DFT results

Crystal	Space group	Case	Functional	Remark	Result
Y₄Co₃Pt	P4/mmm	-	r²SCAN	-	density of states within about 0.2 eV of the Fermi energy 0.445 states/eV per atom; spin polarization near the Fermi level 22.96 %; largest atomic spin magnetic moment 1.517 Bohr magnetons
Ni2AuIn	P4/mmm	+0.75% biaxial strain in the (100) plane	TASK	-	density of states within about 0.2 eV of the Fermi energy 0.269 states/eV per atom; mean magnitude of the group velocity on the Fermi surface 4.436 10⁵ m/s
VFe₃	I4/mmm	constrained to the VPt₃ lattice	r2SCAN+rVV10	doubtful	density of states within about 0.2 eV of the Fermi energy 1.148 states/eV per atom; mean magnitude of the group velocity on the Fermi surface 2.441 10⁵ m/s; spin polarization near the Fermi level -54.81 %; largest atomic spin magnetic moment 2.988 Bohr magnetons
Ga3AlPBi3	Pmm2	-	LDA	-	density of states within about 0.2 eV of the Fermi energy 0.056 states/eV per atom
GeSi₂C₂Sn	I4̄m2	-	PBEsol	-	density of states within about 0.2 eV of the Fermi energy 0.185 states/eV per atom
YWF₆	Fm3̄m	+0.5% (001) biaxial strain	r²SCAN	-	density of states within about 0.2 eV of the Fermi energy 1.725 states/eV per atom; total energy per atom referenced to zero strain 0.535 meV atom⁻¹; mean in-plane normal stress in the tension-positive convention 1.240 GPa
Co₄Ni₃Cu	P2/m	constrained to the Co₄Ni₃Ag lattice	PBEsol	-	density of states within about 0.2 eV of the Fermi energy 1.136 states/eV per atom; spin polarization near the Fermi level -71.98 %; largest atomic spin magnetic moment 1.745 Bohr magnetons
CuMo₈	I4/mmm	+0.5% strain applied along the [110] axis	r²SCAN	-	density of states within about 0.2 eV of the Fermi energy 0.739 states/eV per atom; total energy per atom referenced to zero strain 0.242 meV atom⁻¹; uniaxial stress (+ tensile, − compressive) 1.024 GPa
TiAgAl₃	P3m1	under 20 GPa pressure	PBEsol	-	density of states within about 0.2 eV of the Fermi energy 0.563 states/eV per atom
PdAuIn	I4mm	-	PBEsol	-	density of states within about 0.2 eV of the Fermi energy 0.354 states/eV per atom; mean magnitude of the group velocity on the Fermi surface 10.45 10⁵ m/s
Ag₂Au₅	R3̄m	-	PBEsol	-	density of states within about 0.2 eV of the Fermi energy 0.280 states/eV per atom
AgCu₃	C2/m	-1.2% (001) biaxial strain	HSE06	-	density of states within about 0.2 eV of the Fermi energy 0.210 states/eV per atom; mean magnitude of the group velocity on the Fermi surface 13.58 10⁵ m/s